| crystal | space group | system | method | remark | result |
|---|---|---|---|---|---|
| GaN | - | nearest-neighbor Ca_{Ga}–Cd_{Ga} pair, total spin moment of 1 μB in the +1 charge state and 0 μB in the 0 charge state | HISS | the spin is unsure; may be a broken-symmetry spin state; such barriers missed their lab check, and real ones can be far lower | classical capture barrier from the configuration-coordinate curves (hole capture at charge 0) 0.03 eV; Marcus capture barrier (hole capture at charge 0) 0.04 eV |
| rearranged configuration of clean monoclinic HfO2(001) after HBr adsorption at 11.4 molecules/nm² | - | 1.05 nm^2 surface supercell | r2SCAN+rVV10 | a rebuilt layer, which a real surface needn't reach; from a provisional projection | mean ICOHP of the intact back bonds to O before the modification (lifted surface Hf bonded to 4 Br of the added atoms) -7.50 eV; mean ICOHP of the intact back bonds to O after the modification (lifted surface Hf bonded to 4 Br of the added atoms) -3.74 eV |
| loss of one H atom from adsorbed (CH3)3CNH2 to the Rh(111) surface, leaving CH3C(CH2)(CH3)NH2* and H*, at a PF3 precoverage of 3.0 per nm² | - | cell cross-section 1.01 nm^2 | r2SCAN+rVV10//rev-vdW-DF2 | the same calculation in rev-vdW-DF2 missed its lab check on clean surfaces' barriers; the slab's lower magnetic state isn't used | activation barrier from the adsorbed reactant 0.79 eV; energy of the transition state less that on the clean surface, both relative to the gas -0.06 eV |
| MoSi2 | I4/mmm, no. 139 | F_{i}, F absorbed from F2 gas into its preferred site, coordinated to 1 Si and 1 Mo | r2SCAN | not checked against measurements | solution energy (without zero-point energy) 2.34 eV; solution energy (with zero-point energy) 2.38 eV |
| sapphire (Al2O3) | - | nearest-neighbor C_{O}–N_{O} pair, charge +2, C1 symmetry, local vibrational mode: the 2nd highest of 2 | RPBE at r2SCAN's lattice | its lab check passed, but had no case like this; may lie within the host's longitudinal optical band | harmonic wavenumber 886 cm-1 |
| Si dangling bond back-bonded to two C and one O near the SiO2/3C-SiC(001) interface | - | 0.8 Å into the 3C-SiC from interface 2, total charge 0, reaction: Si• + H2 → Si-H + H | r2SCAN+rVV10 | one path at one site in one model; the same calculation in HSE06 missed its lab check | energy of the initial state relative to the neutral dangling bond alone and H2 in the gas -0.13 eV; energy of the transition state relative to the neutral dangling bond alone and H2 in the gas 1.14 eV; energy of the final state relative to the neutral dangling bond alone and H2 in the gas 1.09 eV; reaction energy from separated reactants to separated products 1.25 eV |
| the gas-phase ligand exchange HfH2I2 + SiH4 → HfH3I + SiH3I | - | - | collision-limit rate theory on PBE0-D3(BJ)//ωB97X-D3(BJ) | not checked against measurements; no saddle was found, and the real rate may be far lower; a second search found a slower path, over a saddle | log10 of an upper bound on the rate constant in cm³ molecule⁻¹ s⁻¹ (100 °C, high-pressure limit) -26.5; log10 of an upper bound on the rate constant in cm³ molecule⁻¹ s⁻¹ (200 °C, high-pressure limit) -22.6; log10 of an upper bound on the rate constant in cm³ molecule⁻¹ s⁻¹ (300 °C, high-pressure limit) -20.1; log10 of an upper bound on the rate constant in cm³ molecule⁻¹ s⁻¹ (400 °C, high-pressure limit) -18.4 |
| amorphous indium zinc oxide with an atomic In:Zn ratio of 2:1 | - | O atom (neighbours In at 2.07 Å (which has 5 O), In at 2.10 Å (5 O), In at 2.13 Å (5 O); 2.63 Å from the defect) at an O vacancy (charge 0; the missing O was bonded to 3 In and 1 Zn; nearest metals In at 1.6 Å, In at 2.1 Å, In at 2.4 Å, Zn at 2.7 Å and In at 3.7 Å), broadening of 1 eV, energy axis shifted so the ZnO peak matches experiment | r2SCAN with half a core hole | such values missed their lab check; a learned potential made the glass; it may ionize in a larger cell | onset of the O K-edge absorption (where the cross-section reaches 0.25 Mb) 531.02 eV; centroid of the O K-edge absorption (over 528 to 548 eV) 538.26 eV; peak energy of the O K-edge absorption (1st of 6 peaks) 532.8 eV; peak energy of the O K-edge absorption (2nd of 6 peaks) 534.7 eV; peak energy of the O K-edge absorption (3rd of 6 peaks) 536.6 eV; peak energy of the O K-edge absorption (4th of 6 peaks) 539.9 eV |
| amorphous In-Ga-Zn oxide (In:Ga:Zn = 3:1:1) | - | In atom (bonded to 5 O; 2.06 Å from the defect) at an O vacancy (charge +2; the missing O was bonded to 1 In, 1 Ga and 1 Zn; nearest metals In at 2.1 Å, Ga at 2.1 Å, Zn at 2.4 Å, In at 3.2 Å and Ga at 3.3 Å) | LAK on r2SCAN geometries | such values missed their lab check, which had only other elements; a learned potential made the glass | quadrupole coupling C_Q of ¹¹⁵In 133 MHz |
| the gas-phase dissociative ionization e⁻ + NbCl5(AsH3) → NbCl5⁺ + AsH3 + 2 e⁻ | - | - | CCSD(T)//ωB97X-D3(BJ) | not checked against measurements | thermochemical threshold energy at 0 K 10.65 eV |
| Pd(111) with 1.0 F/nm² on the terrace | - | etch step *Pd + *F → PdF(g) (the Pd is an adatom, and takes F from the terrace), 1.05 nm^2 surface supercell | r2SCAN+rVV10 | r2SCAN+rVV10's magnetism here may be an artefact; the open-shell product is less sure | zero-point correction to the reaction energy (to the separated products) -0.03 eV |
| Ti3SiC2 | P63/mmc | Hf migration by the vacancy mechanism, on Si's site, paired with a vacancy of Si | optB86b-vdW on r2SCAN geometries | not checked against measurements; activation energies built on it missed their lab check | migration barrier (within the (001) plane) 0.97 eV; top of the highest hop in which the guest moves (above the lowest guest-vacancy pair) 0.97 eV |
| GeH4 adsorbed on hydroxylated β-Ga2O3(010), with 5.8 terminal OH and 5.8 bridging OH per nm² | - | coverage 0.73 per nm², intact | r2SCAN+rVV10 | - | net Bader charge on the adsorbate 0.03 e; vacuum level shift on adsorption -0.08 eV |
| NbSi2 | P6_222, no. 180 | unsupported (10-10) film with a thickness of 1.2 nm, made, 17 atomic planes, both surfaces truncated at the Si plane 0.66 Å above the next Si plane | RPBE on rescaled r2SCAN geometries | - | density of states at the Fermi level 0.619 states/(eV atom) |
| amorphous 1:3:6 indium-gallium-zinc oxide | - | O atom (bonded to 1 Ga and 2 Zn at 1.81 to 1.94 Å), undefected host, quenched structure no. 7 | HSE06 on r2SCAN geometries | such values missed their lab check; a learned potential made the glass | quadrupole coupling C_Q of ¹⁷O 4.47 MHz |
| polar orthorhombic (Pca21) ZrO2 with Ge on 3.12% of the cation sites and Ce on 3.12% of the cation sites | - | stress-free, one quasi-random Zr30GeCeO64 cell, single domain, axis 1 the long one and 3 along the polarization as counted from fluorite | r2SCAN | not checked against measurements | piezoelectric constant e33 -1.59 C/m²; piezoelectric constant e31 -2.09 C/m²; piezoelectric constant e32 -1.93 C/m²; piezoelectric constant e15 -0.31 C/m²; piezoelectric constant e24 0.84 C/m² |
| α-quartz GeO2 | - | nearest-neighbor N_{O}–N_{O} pair, defect charge -1, electron spin 1/2, point symmetry ~C1 | PBEsol on HSE06 geometries | this charge is never the stable one | net spin on all the Ge atoms 0.02 electrons; net spin on all the N atoms 0.91 electrons; net spin on all the O atoms 0.07 electrons |
| elementary step SiCl2F2* → SiClF2* + Cl* on the Si-terminated (210) surface of HfSi (cell with b < c < a) | - | - | harmonic transition-state theory on rev-vdW-DF2 | this method missed its lab check on barriers; DFT didn't follow the whole path | log10 of the forward rate constant in s⁻¹ (200 °C) 8.6; log10 of the forward rate constant in s⁻¹ (300 °C) 9.2; log10 of the forward rate constant in s⁻¹ (400 °C) 9.6; log10 of the backward rate constant in s⁻¹ (300 °C, per site at unit coverages) -6.5; log10 of the reaction probability per collision from the gas (300 °C) -2.7 |
| substitutional Ga on the Ni site in amorphous Ni50Ta50 | - | site-averaged | PBEsol on r2SCAN geometries | not checked against measurements; a learned potential made the glass; only 2 sites gave a value | substitution energy (against bulk Ga and bulk Ni) 0.03 eV |
| HF-induced Si–C bond scission in Si(OH)3–CH3 (low-k OSG cluster model) in water | - | no further explicit waters, etchant at 1 mol/L, an alternative to the lowest path found, direct path with no adduct | LC-ωPBE-D3(BJ)/SMD//B3LYP-D4 | this method missed its lab check | Gibbs energy barrier at 25 °C (largest rise from the reactants or any minimum reached first) 166.9 kJ/mol |
| polar Pca2₁ ZrO2 containing Er on 6.25% of cation sites together with compensating O-site vacancies on 1.56% of O sites | - | uniform switching with polar-spacer interchange, (001) film, ε_biax = 0%, one quasirandom Zr30Er2O63 cell | HSE06 on r2SCAN+rVV10 geometries | not checked against measurements | switching barrier 32.9 meV per formula unit |
| NH3 adsorbed on the (10-15) surface of ruthenium precovered with 1.2 dmbd per nm² | - | 1.69 nm² cell, dmbd: 2,3-dimethylbutadiene | optB88-vdW//rev-vdW-DF2 | the same calculation in rev-vdW-DF2 missed its lab check on clean surfaces | adsorption energy (negative if bound) -1.20 eV |
| C | Fd-3m, no. 227 | nearest-neighbor Al_{C}–V_{C} pair, -1 charge state, S = 1, nearly D3d | PBEsol on HSE06 geometries | such values missed their lab check; not corrected for spin contamination | zero-field splitting D (spin-spin part only) 776 MHz; size of the zero-field splitting E (spin-spin part only) 0.00 MHz |
| otherwise adsorbate-free AlAs(110) surface | - | reaction C2H5* + H* → C2H6(g) (recombinative desorption) at two top atoms that face each other across a trough (Al-C2H5 and As-H), periodic surface cell, 1.36 nm² | r2SCAN+rVV10 | not checked against measurements | reaction energy (to the separated products) -0.42 eV; reaction energy (to the adsorbed products, before desorption) -0.70 eV; desorption energy of the gaseous product 0.29 eV |
| MgO | - | Mn_{Mg}, charge +1, spin 2, about D4h symmetry, nucleus: Mn with 6 O at 1.98 to 2.17 Å, part of the defect and with the most spin | PBEsol on HSE06 geometries | - | net spin on the atom (in its Voronoi cell) 3.594 electrons |
| elementary step *CH3CCH3 → *CH3CCH2 + *H on the Ni/Si-terminated (010) facet of NiSi in the cell setting with b < a < c | - | - | rev-vdW-DF2 | this method missed its lab check; the barrier may be too low, as DFT didn't follow the whole path | activation barrier from the adsorbed reactant 0.92 eV |
| periodic bulk crystal of LaF3 | P-3c1 | etch reaction LaF3(s) + 2 Hacnac(g) → LaF(acnac)2(g) + 2 HF(g) (acnac = 4-iminopent-2-en-2-olate) | r2SCAN+rVV10 | - | overall reaction energy per atom removed 4.76 eV |
| gas-phase reaction LaCp2H → LaCp2 + H | - | - | a collision-limit estimate on CCSD(T)//PBE0-D3(BJ) | not checked against measurements; a large T1 diagnostic | log10 of an upper bound on the high-pressure rate constant in s⁻¹ (200 °C) -15.8; log10 of an upper bound on the high-pressure rate constant in s⁻¹ (300 °C) -10.1; log10 of an upper bound on the high-pressure rate constant in s⁻¹ (400 °C) -6.1 |
| a single Pb adatom on Ti(0001) | - | - | PBEsol | the program warned about an electronic state | distance to the nearest Ti atom (at its lowest site) 2.66 Å; height above the clean surface's outermost atom (at its lowest site) 2.32 Å; magnitude of its Hirshfeld spin moment (at its lowest site) 0.02 μB |
| 4H-SiC | P6_3mc, no. 186 | Sc-for-Si substitution complexed with a vanadium-for-Si substitution, 4H polytype, charge 0, on the Si site with 4 C at 1.88 to 1.89 Å and the Si site with 4 C at 1.89 to 1.90 Å, atom: Sc with 4 C at 2.10 to 2.15 Å, part of the defect | r2SCAN | - | Bader charge of Sc (ground state) 1.71 e |
| bare Cu2O (111) substrate | - | surface Cu atom (bonded to O, and to Cl of the adsorbate; 0.7 Å below the adsorbate-free surface's top heavy atom; Cu-O 1.85 Å, Cu-adsorbate Cl 2.10 Å) beside reacted SiCl4 (split into Cl3Si (on Cu and O) and Cl (on Cu)), adsorbate coverage of 0.81 per nm² | HSE06 ΔSCF on r2SCAN+rVV10 geometries | its lab check passed, but had no case like this; another termination may be more stable; the surface is metastable, as it has a lower form; includes a rearrangement of the slab; its calibration, in a metal, may not carry over; other products may be lower; less sure for a transition metal in a compound | core-level Cu 2p3/2 binding energy (from the vacuum level of the adsorbate-free surface, calibrated to one measured line) 937.80 eV |
| reaction in which OH⁻, accompanied by N(CH3)4⁺, splits the Si–N bond of the silicon nitride model fragment Si(OH)2F-NHSiH3 in an aqueous medium | - | 3 additional explicit water molecules, 1 M preassociated etchant, associative pathway | ωB97M-V/SMD//B3LYP-D4 | this method missed its lab check; ωB97M-V's Si-N barriers are far below those from measured etch rates | gas-phase electronic part of the Gibbs energy barrier at 25 °C -12.2 kJ/mol; continuum solvation part of the Gibbs energy barrier at 25 °C 57.4 kJ/mol; zero-point part of the Gibbs energy barrier at 25 °C 3.2 kJ/mol; thermal enthalpy part of the Gibbs energy barrier at 25 °C -8.4 kJ/mol; entropic (-TΔS) part of the Gibbs energy barrier at 25 °C 20.7 kJ/mol |